DFT results

Q: What does PET-MAD-S 1.6 (machine-learned potential) give for orthorhombic Ga3NPSb [Imm2, #44]?
A: The polycrystalline shear modulus in the Voigt-Reuss-Hill approximation is 35.22 GPa, the E_Hill is 92.72 GPa, the Poisson's ratio (Voigt–Reuss–Hill average) is 0.317, the Vickers hardness H_V from an empirical formula is 5.318 GPa, the polycrystalline longitudinal sound velocity is 4.929 km s⁻¹ and the v_t (polycrystal) is 2.554 km s⁻¹.